First-principles data

| formula | space group | method | result |
|---|---|---|---|
| Rh3Zn2Ge | Cmmm | DFT (r2SCAN) | electrons per atom (filled shells, Ge 4p) 2.8; band centre from the Fermi level (filled shells, Ge 4p) -4.89 eV |
| barium germanide (Ba3Ge5) | No. 63 | DFT (r2SCAN) | electrons per atom (filled shells, Ba 5p) 6.0; band centre from the Fermi level (filled shells, Ba 5p) -14.02 eV; electrons per atom (filled shells, Ge 4s) 1.6; band centre from the Fermi level (filled shells, Ge 4s) -8.14 eV; electrons per atom (filled shells, Ge 4p) 3.1; band centre from the Fermi level (filled shells, Ge 4p) -2.78 eV |
| AgAuSe2 | C2/m | DFT (r2SCAN) | electrons per atom (filled shells, Ag 4d) 9.8; band centre from the Fermi level (filled shells, Ag 4d) -3.79 eV; electrons per atom (filled shells, Au 5d) 9.3; band centre from the Fermi level (filled shells, Au 5d) -4.61 eV; electrons per atom (filled shells, Se 4p) 4.6; band centre from the Fermi level (filled shells, Se 4p) -3.29 eV |
| Na2Ni3(PO4)2(OH)2 | C2/m | r2SCAN+U | electrons per atom (filled shells, Ni 3d) 8.2; band centre from the valence band top (filled shells, Ni 3d) -2.54 eV; electrons per atom (filled shells, H 1s) 0.3; band centre from the valence band top (filled shells, H 1s) -7.12 eV; electrons per atom (filled shells, P 3p) 1.1; band centre from the valence band top (filled shells, P 3p) -5.63 eV |